Simulation summary

With LAK on r2SCAN geometries, we obtain for a Zn atom (bonded to 5 O; 3.52 Å from the defect) at interstitial H (charge -1; as a hydroxyl; nearest metals Ga at 2.4 Å, Ga at 2.5 Å, Zn at 2.5 Å, Ga at 2.6 Å and In at 2.7 Å) in a-InGaZnO4 (cooling rate 3 K/ps) (remark: such values missed their lab check; a learned potential made the glass; metals trap two of the electrons, and in HSE06 such forms are almost never as stable as charge +1; includes a lasting rearrangement of the glass; the sign means little, as η is near 1) a quadrupole coupling C_Q of ⁶⁷Zn of 20.9 MHz.